Calculated properties

ZnTlGaSe2Te2 in C2, monoclinic by PET-OMat-S (machine-learned potential) → K0 26 GPa